DFT results

DD-PBE0 on HSE06 geometries run on monoclinic HfO2, vacancy-vacancy pair (V_O–V_O), charge +1, spin 1/2, on the O site with 4 Hf at a mean 2.20 Å and the O site with 3 Hf at a mean 2.08 Å, about C1 symmetry, nucleus: Hf with 6 O at 2.04 to 2.22 Å, 6.28 Å from the atom with the most spin finished: spin density integrated over the atom's Voronoi cell = 0.089 electrons
r²SCAN on HSE06 geometries run on c-Si, substitutional Ag impurity, charge -2, spin 1/2, about C1 symmetry, nucleus: Ag with 4 Si at 2.40 to 2.44 Å, part of the defect, 2.44 Å from the atom with the most spin finished: spin density integrated over the atom's Voronoi cell = 0.160 electrons
DD-PBE0 on HSE06 geometries run on α-quartz SiO2 (P3_221, trigonal), C-Cu pair (C_O–Cu_i), charge 0, spin 1/2, about C1 symmetry, nucleus: Si with 3 O at 1.63 to 1.65 Å and 1 C at 1.76 Å, 1.76 Å from the atom with the most spin, mean of 2 alike finished: spin density integrated over the atom's Voronoi cell = 0.026 electrons
PBEsol on HSE06 geometries run on 3C-SiC (F-43m, cubic), vacancy-vacancy pair (V_C–V_C), 3C polytype, charge +1, spin 1/2, about Cs symmetry, nucleus: Si with 4 C at 1.88 to 1.89 Å, 3.05 Å from the atom with the most spin, mean of 2 alike finished: spin density integrated over the atom's Voronoi cell = 0.013 electrons
HSE run on zinc-blende SiGe (F-43m), C on Si's site next to a vacancy of Si, an ordered alloy, charge -1, spin 1/2, about Cs symmetry, nucleus: C with 4 Ge at 2.07 to 2.09 Å, part of the defect, 4.51 Å from the atom with the most spin (remark: the ground state is unsure; may be spin-contaminated) finished: spin density integrated over the atom's Voronoi cell = -0.035 electrons, PAW-sphere s spin population of the atom = -0.004 electrons, p-orbital spin population in the atom's PAW sphere = -0.014 electrons